Computed values

- diffusion of the Al vacancy along the metastable form of the Σ5 (310)[001] symmetric tilt grain boundary in θ-CuAl2: r2SCAN (remark: not checked against measurements; metastable, as the host can rebuild around the defect) segregation energy from the same defect in bulk CuAl2 (negative if bound) -0.94 eV